With r²SCAN-D4/SMD//B3LYP-D4, we obtain for the aqueous reaction of the H2PO4⁻ ion with B(OH)2-OSi(OH)3 (a model cluster for borosilicate glass) that breaks the B–O bond (3 extra explicit H2O, [etchant] = 1 M, associative pathway) (remark: this method missed its lab check; the change with temperature is unreliable) a log10 of the Eyring rate constant per bond (s⁻¹) at 80 °C and 1 M etchant of 6.6 and a log10 of the Eyring rate constant per bond (s⁻¹) at 160 °C and 1 M etchant of 6.3.

Calculations on the aqueous cleavage of the Si-N bond of Si(NHSiH3)2(OH)-NHSiH3 (a cluster model of silicon nitride) by NH2OH (by its O) (3 extra explicit H2O, [etchant] = 1 M, associative pathway) with r²SCAN-D4/SMD//B3LYP-D4 (remark: this method missed its lab check; the change with temperature is unreliable; ωB97M-V's Si-N barriers are far below those from measured etch rates) yield a log10 of the Eyring rate constant per bond (s⁻¹) at 80 °C and 1 M etchant of 3.5.

Calculations on the GeH(OH)2-GeH3 + F⁻ reaction in water (Ge-Ge cleavage, Ge cluster model) (3 extra explicit H2O, [etchant] = 1 M, associative pathway) with r²SCAN-D4/SMD//B3LYP-D4 (remark: this method missed its lab check; the change with temperature is unreliable; ωB97M-V's barriers for Ge and SiGe are far above those from measured etch rates) yield a log10 of the Eyring rate constant per bond (s⁻¹) at 80 °C and 1 M etchant of -4.6.

With LC-ωPBE-D3(BJ)/SMD//B3LYP-D4, we obtain for the reaction in water in which HF and H3O⁺ jointly split the Ti–N bond of a TiF3-NH2 cluster mimicking an oxidized titanium nitride surface (with 3 extra waters treated explicitly, 1 mol L⁻¹ preassembled etchant, metal first coordinates the incoming group) (remark: this method missed its lab check; the change with temperature is unreliable; the metal has fewer neighbors than in many solids, so may react far more easily than its film; the metal may hold too few waters; ωB97M-V's barriers on metals are below measured ones) a lg(k/s⁻¹) per bond from Eyring theory at 80 °C and c(preassociated etchant) = 1 mol/L of 3.5.

With ωB97M-V/C-PCM//B3LYP-D4, we obtain for Ge–Sn bond cleavage in GeH2(OH)-SnH3 (a cluster model of GeSn) by F⁻ in aqueous solution (1 M etchant, +3 explicit H2O, direct reaction, no adduct formed) (remark: this method missed its lab check; the change with temperature is unreliable) a log10 of the Eyring rate constant per bond (s⁻¹) at 80 °C and 1 M etchant of -5.3.

With r²SCAN-D4/SMD//B3LYP-D4, we obtain for the reaction in water of the HF2⁻ anion with the silicon nitride model compound Si(NH2)(OH)2-NH2 to break the Si–N bond (3 extra explicit H2O, [etchant] = 1 M, associative pathway) (remark: this method missed its lab check; the change with temperature is unreliable; ωB97M-V's Si-N barriers are far below those from measured etch rates) a log10 of the Eyring rate constant per bond (s⁻¹) at 80 °C and 1 M etchant of 6.9.

With ωB97M-V/C-PCM//B3LYP-D4, we obtain for the cleavage of the Si–O bond by aqueous H2PO4⁻ in the Si(OSiH3)2(OH)-OSiH3 cluster model of SiO2 (3 extra explicit H2O, [etchant] = 1 M, associative pathway) (remark: this method missed its lab check; the change with temperature is unreliable) a log10 of the Eyring rate constant per bond (s⁻¹) at 80 °C and 1 M etchant of 3.1 and a log10 of the Eyring rate constant per bond (s⁻¹) at 160 °C and 1 M etchant of 2.9.

Calculations on the aqueous cleavage of the Si-Cl bond of Si(OSiH3)3-Cl (a cluster model of SiO2 with leftover Cl) by water (helped by HF) (3 extra explicit H2O, [etchant] = 1 M, associative pathway) with ωB97M-V/C-PCM//B3LYP-D4 (remark: this method missed its lab check; the change with temperature is unreliable) yield a log10 of the Eyring rate constant per bond (s⁻¹) at 80 °C and 1 M etchant of 2.5.

Calculations on the aqueous cleavage of the Si-N bond of Si(NH2)2(OH)-NHSiH3 (a cluster model of silicon nitride) by NH3 (3 further explicit waters, etchant at 1 mol/L, associative path) with r²SCAN-D4/SMD//B3LYP-D4 (remark: this method missed its lab check; the change with temperature is unreliable; ωB97M-V's Si-N barriers are far below those from measured etch rates) yield a log10 of the Eyring rate constant per bond (s⁻¹) at 80 °C and 1 M etchant of -0.5.

Calculations on the cleavage of the Ga–As bond by aqueous OH⁻ in the Ga(OH)2(H2O)-AsH2 cluster model of GaAs (with 6 extra water molecules treated explicitly, 1 mol L⁻¹ etchant, via hydrolysis) with ωB97M-V/C-PCM//B3LYP-D4 (remark: this method missed its lab check; the change with temperature is unreliable; rough, as its top isn't a saddle; the metal has fewer neighbors than in many solids, so may react far more easily than its film; the metal may hold too few waters; ωB97M-V's barriers on metals are below measured ones) yield a log10 of the Eyring rate constant per bond (s⁻¹) at 80 °C and 1 M etchant of 1.4.

With r²SCAN-D4/SMD//B3LYP-D4, we obtain for the aqueous oxidation of the Si-H bond of Si(NH2)3-H (a cluster model of hydrogen-rich nitride or polysilazane) by H2O2 (reactants plus 3 explicit H2O, etchant conc. 1 M, multistep oxidative route) (remark: this method missed its lab check; the change with temperature is unreliable; probably overstates the barrier, as another protonated group would leave first) a log10 of the Eyring rate constant per bond (s⁻¹) at 80 °C and 1 M etchant of 4.0.

Calculations on H3O⁺-mediated acid hydrolysis of Si(OH)F2-F at the silicon–fluorine bond in aqueous media (3 extra explicit H2O, [etchant] = 1 M, associative pathway) with ωB97M-V/C-PCM//B3LYP-D4 (remark: this method missed its lab check; the change with temperature is unreliable; probably too high, as the hydronium must stay beside the bond) yield a log10 of the Eyring rate constant per bond (s⁻¹) at 80 °C and 1 M etchant of -2.9 and a log10 of the Eyring rate constant per bond (s⁻¹) at 160 °C and 1 M etchant of -2.0.

Calculations on the rupture of the Si–N bond of Si(NH2)3-N(SiH3)2 (a molecular model of silicon nitride) by the HF2⁻ anion together with the NH4⁺ cation in water (3 additional explicit water molecules, 1 M preassociated etchant, associative pathway) with PBE0-D3(BJ)/SMD//B3LYP-D4 (remark: this method missed its lab check; the change with temperature is unreliable; probably overstates the barrier, as another protonated group would leave first; a lower path may exist; ωB97M-V's Si-N barriers are far below those from measured etch rates) yield a lg(k/s⁻¹) per bond from Eyring theory at 80 °C and c(preassociated etchant) = 1 mol/L of -1.3.

Calculations on the cleavage of the Si–Ge bond by HF in water for the SiH2F-GeH3 cluster model of SiGe (3 extra explicit H2O, [etchant] = 1 M, associative pathway) with LC-ωPBE-D3(BJ)/SMD//B3LYP-D4 (remark: this method missed its lab check; the change with temperature is unreliable; ωB97M-V's barriers for Ge and SiGe are far above those from measured etch rates) yield a log10 of the Eyring rate constant per bond (s⁻¹) at 80 °C and 1 M etchant of -1.2.

Calculations on the reaction in water in which HF and H3O⁺ jointly split the Hf–N bond of a Hf(OH)3-NH2 cluster mimicking an oxidized hafnium nitride surface (with 3 extra waters treated explicitly, 1 mol L⁻¹ preassembled etchant, metal first coordinates the incoming group) with PBE0-D3(BJ)/SMD//B3LYP-D4 (remark: this method missed its lab check; the change with temperature is unreliable; the metal has fewer neighbors than in many solids, so may react far more easily than its film; the metal may hold too few waters; ωB97M-V's barriers on metals are below measured ones) yield a lg(k/s⁻¹) per bond from Eyring theory at 80 °C and c(preassociated etchant) = 1 mol/L of 5.5.

With r²SCAN-D4/SMD//B3LYP-D4, we obtain for the aqueous oxidation of the Si-H bond of Si(OSiH3)2(SiH3)-H (a cluster model of silicon's native oxide) by H2O2 (3 further explicit waters, etchant at 1 mol/L, multistep oxidation) (remark: this method missed its lab check; the change with temperature is unreliable) a log10 of the Eyring rate constant per bond (s⁻¹) at 80 °C and 1 M etchant of 2.1.

Calculations on the hydrolytic cleavage of the Si-C bond in aqueous Si(OH)3-CH3 (a cluster representing a low-k OSG dielectric) (neat H₂O, associative path, 3 added explicit H₂O) with DLPNO-CCSD(T)/CBS//B3LYP-D4 plus ωB97M-V/SMD solvation (remark: this method missed its lab check; the change with temperature is unreliable) yield a log10 of the per-bond transition state theory rate in s⁻¹ at 80 °C in pure H2O of -21.2 and a log10 of the per-bond transition state theory rate in s⁻¹ at 160 °C in pure H2O of -16.7.

Calculations on Si-N bond scission by aqueous H3PO4 in Si(NHSiH3)3-NH2 (a model cluster for Si3N4) (3 extra explicit H2O, [etchant] = 1 M, associative pathway) with PBE0-D3(BJ)/SMD//B3LYP-D4 (remark: this method missed its lab check; the change with temperature is unreliable; ωB97M-V's Si-N barriers are far below those from measured etch rates) yield a log10 of the Eyring rate constant per bond (s⁻¹) at 80 °C and 1 M etchant of 8.3 and a log10 of the Eyring rate constant per bond (s⁻¹) at 160 °C and 1 M etchant of 7.3.

With DLPNO-CCSD(T)/CBS//B3LYP-D4 plus ωB97M-V/SMD solvation, we obtain for the reaction in which HO2⁻ in water oxidizes the silicon–silicon bond of the Si model cluster SiH(SiH3)(OH)-SiH3 (reactants plus 3 explicit H2O, etchant conc. 1 M, multistep oxidative route) (remark: this method missed its lab check; the change with temperature is unreliable) a log10 of the Eyring rate constant per bond (s⁻¹) at 80 °C and 1 M etchant of 7.7.

With ωB97M-V/C-PCM//B3LYP-D4, we obtain for the aqueous cleavage of the Si-O bond of Si(CH3)2(CH2OC(O)(C(CH3)(=CH2)))-OCH2CH3 by acid hydrolysis with H3O⁺ (3 further explicit waters, etchant at 1 mol/L, associative path) (remark: this method missed its lab check; the change with temperature is unreliable) a log10 of the Eyring rate constant per bond (s⁻¹) at 80 °C and 1 M etchant of 1.4 and a log10 of the Eyring rate constant per bond (s⁻¹) at 160 °C and 1 M etchant of 1.7.

Calculations on wet-chemical scission of the organosilicate low-k model compound Si(OH)3–CH3 at its Si–C bond by F⁻ plus NH4⁺ in aqueous medium (3 additional explicit water molecules, 1 M preassociated etchant, associative pathway) with r²SCAN-D4/SMD//B3LYP-D4 (remark: this method missed its lab check; the change with temperature is unreliable) yield a lg(k/s⁻¹) per bond from Eyring theory at 80 °C and c(preassociated etchant) = 1 mol/L of -10.8.

With LC-ωPBE-D3(BJ)/SMD//B3LYP-D4, we obtain for the reaction in water of the HF2⁻ anion with the silicon nitride model compound Si(NH2)3-NHSi(NH2)3 to break the Si–N bond (3 extra explicit H2O, [etchant] = 1 M, associative pathway) (remark: this method missed its lab check; the change with temperature is unreliable; probably overstates the barrier, as another protonated group would leave first; ωB97M-V's Si-N barriers are far below those from measured etch rates) a log10 of the Eyring rate constant per bond (s⁻¹) at 80 °C and 1 M etchant of 5.0.

Calculations on Ta–O bond cleavage in TaO(OH)2-OTaO(OH)2 (a cluster model of Ta2O5) by Cl⁻ in aqueous solution (plus 3 explicit H2O, etchant conc. 1 M, route beginning with attachment of the incoming group to the metal) with LC-ωPBE-D3(BJ)/SMD//B3LYP-D4 (remark: this method missed its lab check; the change with temperature is unreliable; the metal has fewer neighbors than in many solids, so may react far more easily than its film; the metal may hold too few waters; ωB97M-V's barriers on metals are below measured ones; forms with a further bridge, which can be much lower, were left out) yield a log10 of the Eyring rate constant per bond (s⁻¹) at 80 °C and 1 M etchant of 3.3.

With DLPNO-CCSD(T)/CBS//B3LYP-D4 plus ωB97M-V/SMD solvation, we obtain for the aqueous cleavage of the Si-Sb bond of SiH2(OH)-SbH2 (a cluster model of antimony-doped silicon) by HF2⁻ (3 extra explicit H2O, [etchant] = 1 M, associative pathway) (remark: this method missed its lab check; the change with temperature is unreliable; the vibrations don't confirm a saddle) a log10 of the Eyring rate constant per bond (s⁻¹) at 80 °C and 1 M etchant of 3.3.